1. CdZn₇S₆Te₂ in Cm: HSE06 calculated largest gap near EF 1.776 eV, calculated HOMO-LUMO energy gap ΔEHL 1.776 eV
2. Hf₂Cr₃Al in R3̄m, Ge-for-Al substitution, 1 of 4 replaced: SOGGA density of states N(E) averaged over approximately EF ± 0.4 eV 1.060 states/eV per atom
3. Ni₃InSn₂ in P6/mmm, Ga-for-In substitution, 1 of 6 replaced: optB86b-vdW (remark: doubtful: it includes the strain energy of another functional's geometry) ΔE_sub -0.1 eV
4. SiBiSe₃ in R3̄, In-for-Si substitution, 1 of 6 replaced: SCAN+rVV10 calculated largest gap near EF 0.545 eV, calculated HOMO-LUMO energy gap ΔEHL 0.000 eV
5. SiAs₂, two-dimensional structure: HSE06 unit-cell parameter a 3.641 Å, cell parameter along the b axis 10.56 Å, height difference Δz between the highest and lowest atoms 5.944 Å
6. Pt3SSe2Te3 in Cm: rVV10 density of states N(E) averaged over approximately EF ± 0.2 eV 0.312 states/eV per atom
7. La₄PtSeS₂ in Imma: r²SCAN density of states N(E) averaged over approximately EF ± 0.4 eV 0.657 states/eV per atom
8. SiC in P3m1, Na-for-Si substitution (site 3 of 5), 1 of 35 replaced: r2SCAN+D3(BJ) total magnetization of the cell 3 Bohr magnetons, largest atomic spin magnetic moment 0.393 Bohr magnetons